- LiCoOsO₄ (space group P4₁22): r²SCAN largest spin moment on one atom 2.580 μB
- ordered Hf₀.₅Ti₀.₅Se₂ (space group P4̄m2): PBE (remark: doubtful) density of states within about 0.2 eV of the Fermi level 0.109 states/eV per atom
- TiSiC₂ (space group P3m1): PBE0 calculated band gap 2.1 eV
- MnPS4 (space group C2/m): r²SCAN+rVV10 net magnetic moment 0.7 μB per atom